When Sc4Al3GaO12 (space group R3) is calculated with rSCAN (remark: doubtful: it includes the strain energy of another functional's geometry), the ΔH<sub>mix</sub> relative to ScGaO<sub>3</sub> (R32) and ScAlO<sub>3</sub> (R32) is 0.156 meV per atom.

We ran DFT (PBE) on Sc<sub>4</sub>AlGa<sub>3</sub>O<sub>12</sub> (space group R3) (remark: doubtful: it includes the strain energy of another functional's geometry) and found that its ΔH<sub>mix</sub> relative to ScGaO<sub>3</sub> (R32) and ScAlO<sub>3</sub> (R32) is 0.178 meV per atom.